Calculated properties

We ran DFT (r2SCAN) on Sr2Mg2Ag2Si3Ge [C2] and found that its average DOS within approximately ±0.2 eV of the Fermi level is 0.217 states/eV per atom.

We ran HSE12s on NbIrLi [P-62m] (on the lattice of NbIrZn) (remark: doubtful) and found that its average DOS within approximately ±0.2 eV of the Fermi level is 0.673 states/eV per atom.

When Ti2HfVGe2 [P-4m2] is calculated with hybrid DFT (HSE06), the average DOS within approximately ±0.2 eV of the Fermi level is 0.540 states/eV per atom.

We ran DFT-PBEsol on PtLi2In [P4/mmm] (on the lattice of PtAu2In) and found that its average DOS within approximately ±0.2 eV of the Fermi level is 0.348 states/eV per atom, its Fermi velocity averaged over the Fermi surface is 8.023 10⁵ m/s, its direction-averaged Drude plasma frequency is 6.511 eV, its intraband plasma frequency ω_p (E ∥ ab) is 6.894 eV, its Drude plasma frequency for light polarized along c is 5.666 eV and its orientation-averaged ρλ product is 11.07 10⁻¹⁶ Ω m².

We ran hybrid DFT (HSE06) on Li7Sb [P-6m2] and found that its average DOS within approximately ±0.2 eV of the Fermi level is 0.212 states/eV per atom.

When MnP-type vanadium monosulfide (+2.25% shear strain between [001] and [100]) is calculated with hybrid DFT (HSE06), the average DOS within approximately ±0.2 eV of the Fermi level is 0.393 states/eV per atom, the strain energy per atom is 2.189 meV/atom and the τ is 2.299 GPa.

When Nb4N5 [I4/m] (+0.8% biaxial strain in the (001) plane) is calculated with hybrid DFT (HSE06), the average DOS within approximately ±0.2 eV of the Fermi level is 0.163 states/eV per atom, the strain energy per atom is 2.709 meV/atom and the average in-plane stress (σ_xx + σ_yy)/2 (tensile > 0) is 4.794 GPa.

When Nb4TaCN4 [P-6m2] is calculated with rev-vdW-DF2, the average DOS within approximately ±0.2 eV of the Fermi level is 0.323 states/eV per atom.

We ran DFT (LDA) on MgLa3Y2 [P4/mmm] and found that its average DOS within approximately ±0.2 eV of the Fermi level is 1.417 states/eV per atom.

We ran DFT-PBEsol on NbCu5 [F-43m] (at 6 GPa) and found that its average DOS within approximately ±0.2 eV of the Fermi level is 0.458 states/eV per atom.

We ran rev-vdW-DF2 on PtCuAl [Ama2] and found that its average DOS within approximately ±0.2 eV of the Fermi level is 0.340 states/eV per atom.

We ran LAK on HfW3B4 [Pmm2] and found that its average DOS within approximately ±0.2 eV of the Fermi level is 0.303 states/eV per atom.

We ran DFT-PBEsol on NbCu3 [I4/mmm] and found that its average DOS within approximately ±0.2 eV of the Fermi level is 0.375 states/eV per atom, its Fermi velocity averaged over the Fermi surface is 4.036 10⁵ m/s, its G_Hill is 55.25 GPa, its VRH-averaged elastic modulus E is 150.9 GPa, its Voigt-Reuss-Hill Poisson ratio ν_VRH is 0.366 and its longitudinal sound velocity v_l (polycrystalline) is 5.352 km/s.

When TiMoRuPt [Ama2] is calculated with r2SCAN+SOC, the average DOS within approximately ±0.2 eV of the Fermi level is 0.881 states/eV per atom.

We ran optB86b-vdW on W4Si3Ge [C2/m] and found that its average DOS within approximately ±0.2 eV of the Fermi level is 0.585 states/eV per atom.

We ran DFT-PBEsol on Ge3C [R3m] and found that its average DOS within approximately ±0.2 eV of the Fermi level is 0.161 states/eV per atom, its Fermi velocity averaged over the Fermi surface is 4.304 10⁵ m/s, its G_Hill is 49.06 GPa, its VRH-averaged elastic modulus E is 124.7 GPa, its elastic stiffness c11 is 138.6 GPa and its elastic stiffness c12 is 57.81 GPa.

We ran BLYP on MgSnTe2 [R-3m] (at 1.5 GPa) and found that its average DOS within approximately ±0.2 eV of the Fermi level is 0.024 states/eV per atom.

We ran r2SCAN+rVV10 on Ti4Ir [I4/m] and found that its average DOS within approximately ±0.2 eV of the Fermi level is 1.215 states/eV per atom.

We ran DFT (LDA) on SrMgAu5 [I-4m2] and found that its average DOS within approximately ±0.2 eV of the Fermi level is 0.373 states/eV per atom.

We ran hybrid DFT (HSE06) on L10 MnNi and found that its average DOS within approximately ±0.2 eV of the Fermi level is 0.125 states/eV per atom, its DOS spin polarization near E_F is 100 % and its maximum site-projected spin moment is 4.072 Bohr magnetons.

We ran DFT-PBEsol on Zr2V3Ir [R-3m] and found that its average DOS within approximately ±0.2 eV of the Fermi level is 0.698 states/eV per atom, its G_Hill is 69.52 GPa, its VRH-averaged elastic modulus E is 186.0 GPa, its elastic stiffness c11 is 267.2 GPa, its elastic stiffness c12 is 133.3 GPa and its elastic stiffness c13 is 156.5 GPa.

We ran DFT (LDA) on BaCa2Zn2 [Cmmm] and found that its average DOS within approximately ±0.2 eV of the Fermi level is 0.979 states/eV per atom.

When Ca4AuCu [I422] (+2% biaxial strain in the (001) plane) is calculated with DFT (LDA), the average DOS within approximately ±0.2 eV of the Fermi level is 0.750 states/eV per atom.

We ran mBEEF on Pd3In [Pm-3m] and found that its average DOS within approximately ±0.2 eV of the Fermi level is 0.782 states/eV per atom and its Fermi velocity averaged over the Fermi surface is 3.724 10⁵ m/s.

When NiBi2 [C2/m] (+0.8% uniaxial strain along [001]) is calculated with DFT (r2SCAN), the average DOS within approximately ±0.2 eV of the Fermi level is 0.459 states/eV per atom, the strain energy per atom is 0.211 meV/atom and the σ_uniaxial (tensile > 0) is 0.428 GPa.

We ran LAK on molybdenum mononitride [P63/mmc] (-1.2% biaxial strain in the (10-10) plane) and found that its average DOS within approximately ±0.2 eV of the Fermi level is 0.347 states/eV per atom.

When Ta3W5 [P4/mmm] is calculated with DFT-PBEsol, the average DOS within approximately ±0.2 eV of the Fermi level is 0.441 states/eV per atom.

We ran hybrid DFT (HSE06) on HgCu4 [I4/m] and found that its average DOS within approximately ±0.2 eV of the Fermi level is 0.228 states/eV per atom.

We ran revTPSS on WPt3 [Pm-3m] (on the lattice of WNi3) and found that its average DOS within approximately ±0.2 eV of the Fermi level is 1.082 states/eV per atom and its Fermi velocity averaged over the Fermi surface is 4.165 10⁵ m/s.

We ran AM05 on In4SSe [C2/m] and found that its average DOS within approximately ±0.2 eV of the Fermi level is 0.297 states/eV per atom.

We ran hybrid DFT (HSE06) on MnAl [Pm-3m] (+1% biaxial strain in the (111) plane) and found that its average DOS within approximately ±0.2 eV of the Fermi level is 0.316 states/eV per atom, its DOS spin polarization near E_F is -57.24 %, its maximum site-projected spin moment is 3.924 Bohr magnetons, its strain energy per atom is 2.524 meV/atom and its average in-plane stress (σ_xx + σ_yy)/2 (tensile > 0) is 2.695 GPa. Experimentally, unstrained MnAl (τ, P4/mmm) has an ordered moment of 1.94 μB (for Mn).

We ran DFT-PBEsol on TaAg2Cu3 [P4mm] and found that its average DOS within approximately ±0.2 eV of the Fermi level is 0.495 states/eV per atom, its G_Hill is 47.73 GPa, its VRH-averaged elastic modulus E is 129.9 GPa, its elastic stiffness c11 is 203.8 GPa, its elastic stiffness c12 is 138.2 GPa and its elastic stiffness c13 is 136.2 GPa.